Calculated properties

formula  system  theory  remark  C_Q(⁶⁷Zn) [MHz]
InGaZnO4 in a low-density amorphous state at 4.75 g/cm³  Zn atom (bonded to 4 O; 3.85 Å from the defect) at an O vacancy holding one H (charge -1; as H on metal; the missing O was bonded to 2 In and 1 Ga; nearest metals Ga at 1.6 Å, In at 2.3 Å, Ga at 3.3 Å, In at 3.6 Å and In at 3.7 Å)  HSE06 on r2SCAN geometries  such values missed their lab check; a learned potential made the glass; metals trap two of the electrons, and in HSE06 such forms are almost never as stable as charge +1  -16.6
amorphous In-Zn oxide (In:Zn = 1:2)  Zn atom (bonded to 4 O; 2.29 Å from the defect) at an O vacancy holding two H (charge 0; as two H on metals; the missing O was bonded to 4 In; nearest metals In at 2.3 Å, In at 2.6 Å, In at 2.6 Å, In at 2.8 Å and Zn at 3.0 Å)  HSE06 on r2SCAN geometries  such values missed their lab check; a learned potential made the glass; the sign means little, as η is near 1  -24.9